The band of the antisymmetric C-H stretch of CH3 bonded to N (the higher in wavenumber of 2 such; 3 modes per cell) at the reacting site after the step O-SiMe3* + ZrCp(NMe2)3 → O-Zr(C5H5)(NMe2)2* + SiMe3(NMe2) (earlier: SiMe3(NMe2) binds at O-H and loses NMe2 as HNMe2) on (101) surface of α-cristobalite SiO2 with 4.9 Q³ silanols/nm² (simulation cell of 1.6 nm²) was studied in rev-vdW-DF2 (remark: not checked against measurements; the product may have lower forms), where its integrated IR absorption intensity per cell, polarised along the surface normal equals 4.9 km/mol.

The band of the C-C stretch of CH3 bonded to C (the lower in wavenumber of 2 such; one mode per cell) at the reacting site after the step AlMe2(OiPr) → AlMe(OiPr)* + Me* on clean Ru(0001) surface (simulation cell of 1.0 nm²) was studied in PBEsol (remark: not checked against measurements; the product may have lower forms), where its integrated IR absorption intensity per cell, polarised along the surface normal equals 3.7 km/mol.

Within rev-vdW-DF2, the band of the bend of CH bonded to two C and Ru (mixed with the C-C stretch of CH bonded to two C and Ru; the 3rd highest in wavenumber of 4 such; 3 modes per cell) at the reacting site after the step N-H* + Ru(EtCp)(dmpd) → N-Ru(EtCp)* + Hdmpd (dmpd = 2,4-dimethylpentadienyl) on β-Si3N4(0001) with NH2 and NH coverages of 6.0 and 6.0 nm⁻² (simulation cell of 1.5 nm²) (remark: not checked against measurements; the product may have lower forms) is found to have an integrated IR absorption intensity per cell, polarised along the surface normal of 4.8 km/mol.

The band of the bend of GeH bonded to three Si (2 modes per cell) at the reacting site before the step Cl* + H* → HCl(g) (at two top atoms that face each other across a trough (Ge-Cl and Ge-H)) on otherwise H-covered Si(110) (1.3 nm² cell) was studied in PBEsol (remark: not checked against measurements), where its integrated IR absorption intensity per cell, polarised along the surface normal equals 0.9 km/mol.